{"compound": "Li2HgHF6", "space_group": "C2/m", "system": "neutral Li interstitial, 30-atom cell", "method": "vdW-DF2", "density of states within about 0.4 eV of the Fermi energy [states/eV per atom]": 0.207}
{"compound": "hP16-tungsten triboride", "space_group": "P6₃/mmc", "system": "point defect V_B×, 48-site supercell", "method": "mBEEF", "density of states within about 0.4 eV of the Fermi energy [states/eV per atom]": 0.125}
{"compound": "AlB2-type magnesium diboride", "space_group": "P6/mmm", "system": "point defect Sn_Mg, 1/24 substitution", "method": "HSE06", "density of states within about 0.4 eV of the Fermi energy [states/eV per atom]": 0.177}
{"compound": "Pt₁₁In₅", "space_group": "P2/m", "method": "r2SCAN", "density of states within about 0.4 eV of the Fermi energy [states/eV per atom]": 0.415}
{"compound": "Th7Te12", "space_group": "P-6", "system": "neutral C interstitial, 38-atom cell", "method": "HSE06", "density of states within about 0.4 eV of the Fermi energy [states/eV per atom]": 0.173}
{"compound": "La₃GaO", "space_group": "C2/m", "system": "point defect V_La× (15-fold site), 30-site supercell", "method": "r2SCAN+D3(BJ)-ATM", "density of states within about 0.4 eV of the Fermi energy [states/eV per atom]": 0.838}
{"compound": "AsS (arsenic monosulfide)", "space_group": "C2/m", "method": "LDA", "density of states within about 0.4 eV of the Fermi energy [states/eV per atom]": 0.143}
{"compound": "Ag₃GeS₄", "space_group": "Pmn2₁", "method": "r2SCAN", "density of states within about 0.4 eV of the Fermi energy [states/eV per atom]": 0.597}
{"compound": "TiTeSe₂", "space_group": "Pm", "method": "LDA", "density of states within about 0.4 eV of the Fermi energy [states/eV per atom]": 0.283}
{"compound": "ZrNiSi", "space_group": "Imm2", "method": "TM", "density of states within about 0.4 eV of the Fermi energy [states/eV per atom]": 0.580}
{"compound": "Zr4Pd4Cu4Ga2AlIn", "space_group": "I-42m", "method": "r2SCAN", "density of states within about 0.4 eV of the Fermi energy [states/eV per atom]": 0.391, "enthalpy of mixing ΔH_mix from the P-4m2 end members Zr₂Pd₂Cu₂GaAl and Zr₂Pd₂Cu₂GaIn [meV per atom]": -6.865}
{"compound": "Y₂Co₃Al", "space_group": "R-3m", "method": "r2SCAN", "density of states within about 0.4 eV of the Fermi energy [states/eV per atom]": 1.044}
{"compound": "CrMn₂Pt", "space_group": "P4/mmm", "method": "r2SCAN", "remark": "doubtful", "density of states within about 0.4 eV of the Fermi energy [states/eV per atom]": 0.354, "spin polarization near the Fermi level [%]": -43.77, "isotropic shear modulus μ (Hill approximation) [GPa]": 81.61, "Young's modulus (Voigt–Reuss–Hill average) [GPa]": 202.7, "elastic modulus C11 [GPa]": 194.8, "elastic modulus C12 [GPa]": 77.79}
{"compound": "cubic palladium diselenide", "method": "revTPSS", "density of states within about 0.4 eV of the Fermi energy [states/eV per atom]": 0.565}
{"compound": "Sr₂CaAu₂", "space_group": "P4/mbm", "system": "point defect V_Sr×, 40-site supercell", "method": "HSE06", "density of states within about 0.4 eV of the Fermi energy [states/eV per atom]": 0.496}
{"compound": "Ti3Co4Al", "space_group": "P4/mmm", "method": "r2SCAN+rVV10", "density of states within about 0.4 eV of the Fermi energy [states/eV per atom]": 0.400, "spin polarization near the Fermi level [%]": 81.84, "maximum local spin moment [μB]": 1.183}
{"compound": "fluorite-type PtAl2", "space_group": "Fm-3m", "system": "Zn substituting for Al, 1 in 16", "method": "PBEsol", "density of states within about 0.4 eV of the Fermi energy [states/eV per atom]": 0.391}
{"compound": "VSe₂ (vanadium diselenide)", "space_group": "P-6m2", "method": "optB88-vdW", "density of states within about 0.4 eV of the Fermi energy [states/eV per atom]": 0.456, "spin polarization near the Fermi level [%]": -33.68, "maximum local spin moment [μB]": 0.965}
{"compound": "TaReS4", "space_group": "P-1", "system": "Br substituting for S (site 3 of 4), 1 in 24", "method": "MGGAC", "density of states within about 0.4 eV of the Fermi energy [states/eV per atom]": 0.227}
{"compound": "In₂GaP₂As", "space_group": "P-3m1", "system": "point defect V_P×, 24-site supercell", "method": "HSE06", "density of states within about 0.4 eV of the Fermi energy [states/eV per atom]": 0.284}
{"compound": "Y₂Cu₃AlGa", "space_group": "Cm", "method": "HSE06", "density of states within about 0.4 eV of the Fermi energy [states/eV per atom]": 0.414, "ω_max(Γ) of the simulation cell [cm-1]": 298.9, "enthalpy of mixing ΔH_mix from the C2/m end members Y₂Cu₃Ga₂ and Y₂Cu₃Al₂ [meV per atom]": 2.365}
{"compound": "CaLaN4", "space_group": "C2", "method": "r2SCAN", "density of states within about 0.4 eV of the Fermi energy [states/eV per atom]": 0.453}
{"compound": "Mg₃La₃AuIn₂", "space_group": "P31m", "system": "point defect V_In×, 27-site supercell", "method": "TM", "density of states within about 0.4 eV of the Fermi energy [states/eV per atom]": 0.853}
{"compound": "Hf₂Pt₃Se₅Te₅", "space_group": "Cm", "method": "TM", "density of states within about 0.4 eV of the Fermi energy [states/eV per atom]": 0.308}
{"compound": "Ni₃GaTe₂", "system": "point defect Sn_Ga in a sheet, dopant: Sn, 25%", "method": "r2SCAN", "density of states within about 0.4 eV of the Fermi energy [states/eV per atom]": 0.589}
{"compound": "CdI2-type titanium ditelluride", "system": "point defect Ir_Ti, 1/9 substitution", "method": "PBEsol", "density of states within about 0.4 eV of the Fermi energy [states/eV per atom]": 0.484}
{"compound": "Hf₈CN₇", "space_group": "P2/m", "method": "AM05", "density of states within about 0.4 eV of the Fermi energy [states/eV per atom]": 0.226}
{"compound": "Ru3Pt", "space_group": "P63/mmc", "system": "Mn substituting for Ru, 5.56% Mn", "method": "PBEsol", "density of states within about 0.4 eV of the Fermi energy [states/eV per atom]": 1.079, "spin polarization near the Fermi level [%]": 3.57, "total spin moment ms of the cell [μB]": 1.897, "maximum local spin moment [μB]": 2.515}
{"compound": "Ti₅Si₃ (pentatitanium trisilicide)", "space_group": "P6₃/mcm", "system": "point defect Nb_Ti (15-fold site), dopant: Nb, 10%", "method": "PBEsol", "density of states within about 0.4 eV of the Fermi energy [states/eV per atom]": 0.763}
{"compound": "AgCu₂AlS₄", "space_group": "I-42m", "method": "r2SCAN", "density of states within about 0.4 eV of the Fermi energy [states/eV per atom]": 0.637}
{"compound": "Hf₂ZrTiN₄", "space_group": "P4/mmm", "system": "point defect O_N (next to 4 Hf and 2 Zr), 1/16 substitution", "method": "SOGGA", "density of states within about 0.4 eV of the Fermi energy [states/eV per atom]": 0.382}
{"compound": "HfZr₄C₄", "space_group": "I4/m", "system": "point defect V_Zr×, 36-site supercell", "method": "HSE06", "density of states within about 0.4 eV of the Fermi energy [states/eV per atom]": 0.213}